formula  space group  theory  remark  highest Γ-point phonon frequency [cm-1]
LaSiAl3  I4mm  GGA-PBEsol  without LO-TO splitting  359